tetraindium triselenide (space group Pnnm) by DFT-r2SCAN => average volume per atom 29 A^3/atom